First-principles data

- triclinic Cu4Ni3O7 (copper nickel oxide) in P1: r²SCAN largest atomic magnetic moment 1.52 μ_B, magnetization 0.00 T
- tetragonal Sr-Ni-Sn compound Sr7NiSn in I4/mmm: r²SCAN largest atomic magnetic moment 0.05 μ_B, magnetization 0.03 T, energy of the lowest non-ferromagnetic order relative to the ferromagnetic state 24 meV per magnetic atom
- FeTi2O6 in P42/mnm: r2SCAN+U mean atomic volume 10 Å³/atom
- monoclinic LiLuW2O8 (lithium lutetium tungsten oxide) in P2/c: HSE total magnetic moment per atom 0.0 μ_B/atom
- Ac2CoNpO6 in P21/c: r²SCAN density 9.40 g/cm³, energy above the convex hull of competing phases 131 meV/atom, cohesive energy 6.39 eV per atom
- trigonal Mg2Al2Te2Se3 in P-3m1: HSE06+D3 total magnetic moment per atom 0.0 μ_B/atom
- orthorhombic Cs2MnF4 (cesium manganese fluoride) in Pnma: r2SCAN+U enthalpy of formation -2.9 eV per atom
- IrSiTe3 in R-3: mBJ calculated minimum direct gap minus fundamental gap with the modified Becke–Johnson potential 0.16 eV
- low cristobalite (SiO2): GGA-PBE enthalpy of formation -2.8 eV per atom; vs measured: formation enthalpy -909.5 kJ/mol (α-cristobalite, 298 K)
- Ni2In-type CaH2: r2SCAN+rVV10 density 2.12 g/cm³, energy above the convex hull of competing phases 57 meV/atom, cohesive energy 2.93 eV per atom; vs measured: CaH2 (Pnma): density 1.9 g/cm³ (298 K), cohesive energy 2.75 eV per atom
- tetragonal KTiSb (potassium titanium antimonide) in P4/nmm: r2SCAN+rVV10 mean atomic volume 29 Å³/atom
- hexagonal EuInBS3 in P-6: r2SCAN+rVV10 total magnetic moment per atom 1.2 μ_B/atom
- hexagonal LaB2N3 in P-62m: r²SCAN density 4.88 g/cm³, energy above the convex hull of competing phases 16 meV/atom, cohesive energy 6.60 eV per atom
- cubic La6In2ON in Fm-3m: r²SCAN total magnetic moment per atom 0.0 μ_B/atom
- RbCaO3(O2)2 in Pm: r²SCAN calculated direct band gap 0.73 eV
- orthorhombic BaCu2SnSe4 (barium copper tin selenide) in Ama2: GGA-PBE total magnetic moment per atom 0.0 μ_B/atom
- cubic Li-Sr-Bi compound LiSrBi in F-43m: r²SCAN mean atomic volume 36 Å³/atom
- tetragonal MnCo2PdN (manganese cobalt palladium nitride) in P4/mmm: r²SCAN largest atomic magnetic moment 3.30 μ_B, magnetization 1.53 T, modulus of the electron spin polarization P(EF) 67 %, energy of the lowest non-ferromagnetic order relative to the ferromagnetic state 60 meV per magnetic atom
- hexagonal BaPd3As2 (barium palladium arsenide) in P6/mmm: r²SCAN enthalpy of formation -0.6 eV per atom
- rhombohedral BaCu4As2 (barium copper arsenide) in R-3m: r²SCAN density 7.18 g/cm³, energy above the convex hull of competing phases 47 meV/atom, cohesive energy 3.73 eV per atom, DOS at EF 0.22 per eV per atom
- tetragonal La-Au-In compound La2Au2In in P4/mbm: GGA-PBE enthalpy of formation -0.8 eV per atom
- Ni(OH)2 in P-3m1, transition: Néel: r2SCAN+rVV10 fit to orders, mean field mean-field T_N from exchange constants fitted to magnetic orderings 34 K
- AlAs (aluminum arsenide): GGA-PBE total magnetic moment per atom 0.0 μ_B/atom
- cubic K2NaAs (potassium sodium arsenide) in F-43m: r²SCAN mean atomic volume 29 Å³/atom
- cubic SrHfO3: r²SCAN r2SCAN-calculated ε_inf 4.07
- VO2F in Pm: r2SCANh r2SCANh band gap 1.95 eV, r²SCANh direct–fundamental gap difference 1.12 eV
- tetragonal BaCuSF in P4/nmm: DD-r2SCANH with spin-orbit coupling energy by which the lowest direct gap exceeds the band gap with the DD-r2SCANH functional 0.00 eV
- rhombohedral NiMn2MoO6 (nickel manganese molybdenum oxide) in R3: r2SCAN+U calculated direct band gap 0.96 eV
- triclinic Sr2CoRuO6 (strontium cobalt ruthenium oxide) in P1: r²SCAN mean atomic volume 12 Å³/atom
- tetragonal Fe3RuSi4 (iron ruthenium silicide) in P4/mmm: r²SCAN (remark: the magnetic order is undecided) total magnetic moment per atom 0.0 μ_B/atom
- trigonal SrGaSnH (strontium gallium tin hydride) in P3m1: r2SCANh calculated band gap 1.1 eV
- rhombohedral Hf-Ru-Al compound Hf2RuAl3 in R-3m: GGA-PBE mean atomic volume 17 Å³/atom